1. trigonal Nd2TeS2 [P-3m1]: r2SCAN+rVV10 (remark: 4f levels left out) rate of change of the band gap with pressure -6.3 meV/GPa, calculated band gap volume deformation potential 0.40 eV, calculated rate of change of the minimum vertical gap with the natural logarithm of volume 1.81 eV, bulk modulus 63.4 GPa
2. K3Pr3ZrS8 [R-3m]: r2SCAN+rVV10 shifted to the HSE06 gap RI (long-wavelength limit) 2.23, high-frequency dielectric constant ε∞ 4.95, refractive index at 589 nm 2.37, birefringence in the long-wavelength limit 0.178, birefringence (λ = 589 nm) 0.236, direct absorption edge (α = 1 μm⁻¹) 3.16 eV
3. rhombohedral La2Mg16Ru [R3m]: r²SCAN Drude plasma frequency 2.42 eV, rms electron group velocity at EF 3.37 ×10⁵ m/s, resistivity–mean free path product (ρλ) 31.6 ×10⁻¹⁶ Ω m², smallest intraband plasma frequency 2.28 eV, largest intraband plasma frequency 2.66 eV, electrical resistivity times electron mean free path (ρ·λ) for transport along the best axis 29.1 ×10⁻¹⁶ Ω m²
4. rhombohedral Rb3NaTh3S8 [R-3m]: r2SCAN+rVV10 shifted to the HSE06 gap ordinary index no at 589 nm (E ⊥ c) 2.29, refractive index n in the crystallographic c direction at λ = 589 nm 2.11
5. rhombohedral CaIrF6 [R-3]: r²SCAN shear modulus G 12.4 GPa, modulus of elasticity in tension 29.0 GPa, Poisson's coefficient ν 0.17, density 4.81 g/cm³, bulk modulus 11.8 GPa, AU 7.5
6. cubic YScIn2 [Fm-3m]: r²SCAN Sc–In nearest-neighbor distance 3.16 Å, Y–In nearest-neighbor distance 3.16 Å
7. tetragonal CaMnNiAs2 [I-4m2]: r²SCAN interband imaginary permittivity ε″ at 3 eV 9.7, interband imaginary permittivity ε″ at 5 eV 7.5
8. monoclinic BaMg9Ag3 [C2/m]: r²SCAN minimum Ag–Ag interatomic distance 2.83 Å, Mg–Ag nearest-neighbor distance 2.83 Å, Ba–Mg nearest-neighbor distance 3.62 Å
9. cubic TiCrIrGa [F-43m]: r²SCAN average Bader volume of Ti 9.4 Å^3, average Bader volume of Cr 12.0 Å^3, average Bader volume of Ir 22.3 Å^3, average Bader volume of Ga 12.8 Å^3
10. SrCuZnGe2 [I-4m2]: r²SCAN position of the reflectivity dip 690 nm, reflectivity at the dip 42 %
11. rhombohedral Ba2Pd2Ag15 [R-3m]: r²SCAN Ba 5d projected DOS at the Fermi level (states/eV per Ba atom) 0.54, Pd 4d projected DOS at the Fermi level (states/eV per Pd atom) 0.23, Ag 4d projected DOS at the Fermi level (states/eV per Ag atom) 0.040
12. cubic V6PdAs [Pm-3]: r²SCAN saturation magnetisation μ_0M_s 0.31 T, spin polarization at EF 2 %
13. tetragonal Mg2PdBi [P4/mmm]: r²SCAN maximum ρλ over the transport axes 11.9 ×10⁻¹⁶ Ω m²
14. Ni2IrSn4 [R-3m]: r²SCAN volume 19 Å^3/atom
15. monoclinic KFeTi2O6 [C2/c]: r2SCAN+U shifted to the HSE06 gap RI (long-wavelength limit) 1.90, high-frequency dielectric constant ε∞ 3.62, refractive index at 589 nm 1.96, birefringence in the long-wavelength limit 0.072, birefringence (λ = 589 nm) 0.084, Abbe number (νd) 22
16. hexagonal RbK4AuP2 [P63/mmc]: r2SCAN+rVV10 average electron effective mass 0.31 m_0
17. orthorhombic BaY2AgAu2In3 [Amm2]: r²SCAN free-carrier plasma energy without interband screening 3.52 eV, lowest bare plasma energy over all polarisations 2.50 eV, lowest bulk plasmon energy 11.45 eV, Q_LSP (−ε′/ε″) at 633 nm 0.19, percentage of solar radiation absorbed by an opaque slab 39 %, visible light transmittance of a 10 nm film 25 %
18. cubic Na3AsSe3 [P213]: r2SCAN+rVV10 elastic tensor component C11 38.7 GPa, elastic tensor component C12 15.4 GPa, elastic tensor component C44 13.3 GPa
19. triclinic C10H8O2 [P-1]: r2SCAN+rVV10 shifted to the HSE06 gap direct absorption edge (α = 1 μm⁻¹) 3.84 eV, calculated absorption onset relative to the band gap 0.06 eV, direct absorption edge (α = 10 μm⁻¹) 3.86 eV, direct optical absorption coefficient α at λ = 589 nm 0.00 per μm, theoretical maximum power conversion efficiency of a 0.5 μm thick solar cell from direct absorption 0.2 %
20. Zn3(PO4)2·H2O [P21/c]: r²SCAN valence-band separation Ev1 − Ev2 0.00 eV
21. monoclinic NiCr(PO4)2 [P21/m]: r2SCAN+U formation enthalpy -2.1 eV atom⁻¹
22. monoclinic Cs2Mg2Te3 [C2/m]: r2SCAN+rVV10 shifted to the HSE06 gap 589 nm index of refraction with vibration direction nearly normal to (001) 2.27, index of refraction along b at a wavelength of 589 nm 2.28, n (λ = 589 nm, E at 7° to a) 2.30
23. cubic Ti6IrPd [Pm-3]: r²SCAN calculated band gap 0.0 eV
24. tetragonal Cs2KGdF6 [I4/m]: r²SCAN average Bader volume of Cs 36.8 Å^3, average Bader volume of K 18.7 Å^3, average Bader volume of Gd 14.4 Å^3, average Bader volume of F 17.9 Å^3